DFT results

We ran PBE on inverse perovskite Ba₃PbO and found that its formation energy is -1.36 eV/atom. When rhombohedral ordered Ga₀.₅Al₀.₅Sb (R3m) is calculated with LDA, the formation energy is -0.17 eV/atom. We ran r2SCAN on ScInAlN3 (Cc) and found that its formation energy is -1.19 eV/atom. When a two-dimensional crystal of monoclinic BiSbSTe₂ (C2/m) (1 ML) is calculated with PBE+D3(BJ), the formation energy is -0.19 eV/atom. When trigonal Ti₂ZrCN₂ (P3m1) is calculated with LDA (remark: doubtful: it includes the strain energy of another functional's geometry), the formation energy is -1.90 eV/atom. We ran r2SCAN on monoclinic ordered W₀.₆Mo₀.₄Si₂ (C2/m) (remark: doubtful: it includes the strain energy of another functional's geometry) and found that its formation energy is -0.37 eV/atom. When orthorhombic ZnSiN₂ (Pna2₁) is calculated with r2SCAN (remark: doubtful: it includes the strain energy of another functional's geometry), the formation energy is -0.93 eV/atom. When orthorhombic InAlO₃ (Imma) is calculated with SevenNet-l3i5 (machine-learned potential), the formation energy is -2.20 eV/atom. When orthorhombic TiRuO₄ (Cmmm) is calculated with PBEsol, the formation energy is -2.06 eV/atom. When monoclinic Sb₂STe₂ (P2₁/m) is calculated with PBE+SOC (remark: doubtful: it includes the strain energy of another functional's geometry), the formation energy is -0.13 eV/atom. When monoclinic ordered Hf₀.₅Zr₀.₅O₂ (P2₁/m) is calculated with LDA, the formation energy is -3.93 eV/atom. We ran PET-MAD-S 1.6 (machine-learned potential) on Mg2Cd2ZnHgTe6 (C2) and found that its formation energy is -0.69 eV/atom. We ran PBEsol on orthorhombic WTiO₄ (Pmn2₁) and found that its formation energy is -2.53 eV/atom. We ran PBE on AuCuSn2 (P-3m1) and found that its formation energy is -0.12 eV/atom. We ran PBEsol on Sc3InN4 (Pmmm) and found that its formation energy is -1.50 eV/atom. We ran r2SCAN on tetragonal BiCuSeO (P4/nmm) (remark: doubtful: it includes the strain energy of another functional's geometry) and found that its formation energy is -0.75 eV/atom.